Calculated properties

[TASK on r2SCAN geometries] S-substituted BAs (F-43m, 1.56% S occupancy on the As site, 5.7×10²⁰ cm⁻³), periodic array of neutral dopants, at the undoped r2SCAN lattice, no spin-orbit coupling (remark: the same calculation in HSE06 missed its lab check): electron effective mass from the plasma frequency (undoped host, rigid bands, same n) = 0.312 m_e, rigid-band unscreened plasma energy of the pristine host at equal electron density = 1.59 eV
[TASK on r2SCAN geometries] Si3Ge (P-4m2) with In on 3.12% of the Ge sites (3.8×10²⁰ cm⁻³), ordered alloy, periodic array of neutral dopants, at the undoped r2SCAN lattice, no spin-orbit coupling (remark: the same calculation in HSE06 missed its lab check): rigid-band m*_opt of the dopant-free host at matched hole concentration = 0.295 m_e, unscreened plasma frequency ħω_p (rigid-band model of the undoped host, same hole density) = 1.33 eV